1. wurtzite AlN in P6_3mc, No. 186, pair made of a gallium-on-aluminum substitution and a lithium-on-aluminum substitution (Ga_Al–Li_Al), charge +1, spin 3/2, about Cs symmetry, nucleus: N with 3 Al at 1.87 Å and 1 Li at 2.01 Å, 3.28 Å from the atom with the most spin: r²SCAN on HSE06 geometries (remark: in a test radical the isotropic part was over 25% off the all-electron value) isotropic ¹⁴N hyperfine coupling a 7.58 MHz, axial ¹⁴N hyperfine coupling b (A∥ = a + 2b) 4.03 MHz